DFT results

CsHfZrTi4GaSi9Te2 (Pm, monoclinic) by r2SCAN+rVV10 → average volume per atom 17.9 Å3/atom
Ag3Ta4S8 (P63mc) by r2SCAN → average volume per atom 19.3 Å3/atom
Ga5(As4O13)(AsO4)3 (P3, trigonal) by r2SCAN → E_form -1.51 eV atom⁻¹
Ca2AuBi (Fm-3m, cubic) by HSE06 (remark: without spin-orbit coupling) → calculated band gap E_g 0.00 eV
SrOsSi (P4/nmm, tetragonal) by r2SCAN+rVV10 → magnetization M 0.00 μ_B/atom
(001) BeScTa2N4 surface (P2/m, monoclinic) by r2SCAN → E_surf 1.47 J m⁻²
La4Al3O10 (I4/mmm) by r2SCAN → magnetization M 0.00 μ_B/atom
ZrCuSb (F-43m), (331) surface by r2SCAN → E_surf 0.46 J m⁻²
Y11GeW12O48 (P1) by r2SCAN+U → average volume per atom 12.9 Å3/atom
Ba4Y3H17 (R-3, rhombohedral) by r2SCAN → average volume per atom 14.1 Å3/atom
CsBa2AgHg2Te2Se2F2 (Cm, monoclinic) by r2SCAN → magnetization M 0.00 μ_B/atom
cubic perovskite caesium magnesium fluoride by HSE06 → calculated minimum direct energy gap 9.09 eV